First-principles data

Compound	Space group	System	Theory	Remark	Result	expt.
Bi1 Hf1 Mg1	P4/nmm, no. 129	-	r²SCAN	-	formation energy -0.31 eV/atom	-
B1 Ir3 Zr5	P6_3/mcm, no. 193	-	a learned potential, at 300 K with vibrations, on a structure that the potential relaxed and DFT didn't	-	MLIP atomic volume at 300 K with phonon contributions 17.51 Å³ per atom	-
Mg4 Sr1 Zn1	Cmcm, no. 63	-	r²SCAN	-	smallest principal value of the phonon-limited resistivity tensor at 300 K 7.01 μΩ-cm; resistivity anisotropy ρ_max/ρ_min 7.62; phonon contribution to the resistivity at 77 K (Ziman formula, r2SCAN meta-GGA) 1.75 μΩ-cm; r2SCAN relative temperature coefficient of the electron-phonon resistivity, d(ln ρ)/dT, at 300 K 0.359 % per K; electron transport lifetime τ_tr at 300 K (Drude model, r2SCAN) 20.0 fs; plasma energy ħω_p (r2SCAN) 4.85 eV	-
Sc2Ge2O7	P41212	-	r²SCAN	-	V/N 11.6 Å³ per atom	-
Sb2O3	Fd-3m	-	r²SCAN	-	high-frequency dielectric constant ε_∞ (r2SCAN) 4.10	-
barium metasilicate	Pnma, no. 62	-	r2SCAN+rVV10	-	formation energy -3.21 eV/atom	BaSiO3 (P212121): formation enthalpy -388.7 kcal/mol (298 K)
Br1 H1 K2 O1	P2_1/m, no. 11	-	r2SCAN+rVV10	-	max. Brillouin FOM (n⁷p²/ρv) 94.5 10⁻⁹ m² s/kg; pressure coefficient of the mean refractive index 16.09 10⁻³ per GPa; highest photoelastic stress coefficient 4.4 per TPa; maximum acousto-optic figure of merit M_2 for longitudinal waves 5.49 10⁻¹⁵ s³/kg	-
Li1 Sc1 Te2	I4_1/amd, no. 141	-	r²SCAN	without LO-TO splitting	highest phonon wavenumber at q = 0 (without LO–TO splitting) 212 cm⁻¹	-
Ba3SnSi2O9	C2/c	-	r²SCAN	-	high-frequency dielectric constant ε_∞ (r2SCAN) 2.88	-
bismuth oxide iodate	P2_1/c, no. 14	-	r2SCAN+D4	-	calculated bandgap energy 2.97 eV	BiO(IO3) (orthorhombic, Pca21): optical gap 3.13 eV (powder, 298 K, indirect, UV-vis diffuse reflectance)
antimony telluroiodide	Pnma, no. 62	-	r2SCAN+rVV10	-	crystallographic density D_x 5.86 g/cm3; E_hull (compound itself excluded from the hull) -26 meV/atom; atomization energy per atom 2.51 eV/atom	density 5.96 g/cm³ (298 K, X-ray)
Sb1 Te1 Th1	P4/nmm, no. 129	-	vdW-DF-cx	-	crystallographic density D_x 9.13 g/cm3; E_hull (compound itself excluded from the hull) -62 meV/atom; Fermi-level density of states 0.48 per eV per atom	-
Al9 Os3 Pa2	Cmcm, no. 63	-	r²SCAN	-	total magnetic moment per atom 0.00 μB per atom	-
barium cadmium niobate	P-3m1, no. 164	-	r²SCAN	-	V/N 14.6 Å³ per atom	-
Hf1 Li1 O1	R-3m, no. 166	-	a learned potential, on a structure that the potential relaxed and DFT didn't	-	volume of the MLFF-optimized structure without DFT optimization 11.61 Å³ per atom; formation energy from a machine-learning potential on its own relaxed structure without DFT relaxation -1.960 eV/atom; ML-potential decomposition energy (negative if stable, structure relaxed by the potential and not by DFT) 124 meV/atom	-
Hf3 O8 Ti1	Fmm2, no. 42	-	r²SCAN	-	total magnetic moment per atom 0.00 μB per atom	-
Cr1 S3 Y1	Pnma, no. 62	-	r²SCAN	-	electron DOS mass 0.56 mₑ; smallest principal value of the conduction-band effective mass tensor 0.36 mₑ; electron effective mass in the heaviest direction 0.87 mₑ; energy of the next band above the CBM at the same k-point, relative to the CBM 0.56 eV; hole density-of-states effective mass 0.67 mₑ; hole effective mass in the lightest direction 0.34 mₑ	-
Hf1 Rb1 Se2	R-3m, no. 166	-	r2SCAN+rVV10	-	crystallographic density D_x 6.78 g/cm3; E_hull (compound itself excluded from the hull) 53 meV/atom; atomization energy per atom 4.70 eV/atom; Fermi-level density of states 0.39 per eV per atom	-
I5 In2 La1	Amm2, no. 38	-	HSE06+D3	-	total magnetic moment per atom 0.00 μB per atom	-
tellurium dioxide	P2_1/c, no. 14	-	a calculation of effective masses (r2SCAN on HSE06's structure, without spin-orbit coupling)	-	⟨m_h*⟩ (r²SCAN) 1.21 mₑ; electron DOS mass 0.87 mₑ; smallest principal value of the conduction-band effective mass tensor 0.40 mₑ; electron effective mass in the heaviest direction 1.85 mₑ; energy of the next band above the CBM at the same k-point, relative to the CBM 0.70 eV; hole density-of-states effective mass 1.30 mₑ	-
C4 La2 O6	C2/m, no. 12	-	r2SCAN+rVV10	-	crystallographic density D_x 4.41 g/cm3; E_hull (compound itself excluded from the hull) 306 meV/atom; atomization energy per atom 6.66 eV/atom	-
Co1 Ga2 Li1	Fm-3m, no. 225	-	GGA-PBEsol	-	ω_log 16.2 meV; defect-free London length λ_L 37 nm; intrinsic coherence length ξ_0 2088 nm; electron–phonon coupling constant times mean square phonon energy 159 meV²	-
Mo3 S10 Ti2	P3m1, no. 156	-	r²SCAN	-	V/N 19.3 Å³ per atom	-
palladium monotelluride	R-3m, no. 166	-	vdW-DF-cx	-	formation energy -0.28 eV/atom	PdTe (kotulskite, P63/mmc): formation enthalpy -37.7 kJ/mol (298.15 K)
Pt1 Sn1 Sr1	Pnma, no. 62	-	r2SCAN, for the best-conducting or the mean polarisation	above a zero of ε1 at 2.41 eV that is too damped to count	lowest plasmon energy ħω_p (highest-conductivity or averaged polarization) 12.36 eV	-
Ce1 O6 Ti2	P-31m, no. 162	-	r²SCAN	-	calculated bandgap energy 1.86 eV	Ce1 O6 Ti2 (C2/m): band gap 2.7 eV
Os2 Sb1 Sc1	Fm-3m, no. 225	-	r²SCAN	-	V/N 16.2 Å³ per atom	-
SrZrN2	R-3m	-	r2SCAN, of the electrons alone, at long wavelengths	-	linear birefringence 0.205; refractive index 3.018	-
Ac1 S1 Te3	P4/nmm, no. 129	wavelength: 633, thickness: 10	r²SCAN	-	C* 6; solar absorptance of a flat surface 38 %; visible light transmittance of a 10 nm thick film 56 %; width of the energy window where the principal components of Re ε differ in sign 2.95 eV	-
Ag1 K2 P1	Cmcm, no. 63	-	r2SCAN+rVV10	-	formation energy -0.44 eV/atom	-
Be1 Cu2 Se4 Si1	I-42m, no. 121	temperature: 300	Boltzmann equation in PET-MAD, on a structure that the potential relaxed and DFT didn't	-	MLIP-BTE fraction of phonon thermal conductivity arising from intermode tunneling at 300 K 1 %; four-phonon scattering fraction for heat-carrying phonons at 300 K (BTE, MLIP) 12 %; phonon MFP at 50% of cumulative κ_L at 300 K from the Boltzmann transport equation with an MLIP 112.1 nm	-
gold(III) phosphate	Ibam, no. 72	-	vdW-DF3-opt2	-	total magnetic moment per atom 0.00 μB per atom	-